## 3-layer WS2 with AbA CaC AbA stacking, anions in capital letters, lowest plane first, gate-doped equally from both sides, carrier distribution at 300 K, atoms not allowed to move, steps give the vacuum over the slab relative to that under it, both extrapolated to the plane equidistant from the topmost and bottommost atoms
r2SCAN+rVV10 results
remark: this method missed its lab check
potential step at a hole density of 3×10¹³ cm⁻²: 0.0 mV
potential step at a hole density of 1×10¹³ cm⁻²: 0.0 mV
potential step at a hole density of 0.3×10¹³ cm⁻²: 0.0 mV
potential step ΔV at zero doping: 0.0 mV
step in electrostatic potential with 0.3×10¹³ excess electrons per cm²: 0.0 mV
step in electrostatic potential with 1×10¹³ excess electrons per cm²: 0.0 mV

## Janus WSSe homobilayer with atomic sequence S-W-Se-Se-W-S and stacking sequence AbA BcB from bottom to top, anions in capital letters, lowest plane first, gate-doped equally from both sides, carrier distribution at 300 K, atoms not allowed to move, steps give the vacuum over the slab relative to that under it, both extrapolated to the plane equidistant from the topmost and bottommost atoms
r2SCAN+rVV10 results
remark: this method missed its lab check
potential step at a hole density of 3×10¹³ cm⁻²: -15.6 mV
potential step at a hole density of 1×10¹³ cm⁻²: -26.1 mV
potential step at a hole density of 0.3×10¹³ cm⁻²: -32.2 mV
potential step ΔV at zero doping: -35.5 mV
step in electrostatic potential with 0.3×10¹³ excess electrons per cm²: -31.3 mV
step in electrostatic potential with 1×10¹³ excess electrons per cm²: -23.4 mV

## 3-layer stack of InSe in AbbA BccB AbbA stacking, anions in capital letters, lowest plane first, gate-doped equally from both sides, carrier distribution at 300 K, atoms not allowed to move, steps give the vacuum over the slab relative to that under it, both extrapolated to the plane equidistant from the topmost and bottommost atoms
rev-vdW-DF2 with spin-orbit coupling results
remark: the same calculation in r2SCAN+rVV10 missed its lab check
potential step at a hole density of 3×10¹³ cm⁻²: 0.0 mV
potential step at a hole density of 1×10¹³ cm⁻²: 0.0 mV
potential step at a hole density of 0.3×10¹³ cm⁻²: 0.0 mV
potential step ΔV at zero doping: 0.0 mV
step in electrostatic potential with 0.3×10¹³ excess electrons per cm²: 0.0 mV
step in electrostatic potential with 1×10¹³ excess electrons per cm²: 0.0 mV

## 4-layer stack of BN in Ab Bc Ca Ab stacking, anions in capital letters, lowest plane first, gate-doped equally from both sides, carrier distribution at 300 K, atoms not allowed to move, steps give the vacuum over the slab relative to that under it, both extrapolated to the plane equidistant from the topmost and bottommost atoms
LDA results
remark: the same calculation in r2SCAN+rVV10 missed its lab check
potential step at a hole density of 3×10¹³ cm⁻²: 26.0 mV
potential step at a hole density of 1×10¹³ cm⁻²: 180.9 mV
potential step at a hole density of 0.3×10¹³ cm⁻²: 359.1 mV
potential step ΔV at zero doping: 446.0 mV